Computed values

[LDA] ordered IrGe0.125Si0.875 (Cm, no. 8) (remark: doubtful: it includes the strain energy of another functional's geometry): enthalpy of formation = -0.66 eV atom⁻¹
[PBE] ordered Hf0.25Ti0.75O2 (C2/m, no. 12): atomic volume = 11.2 Å^3/atom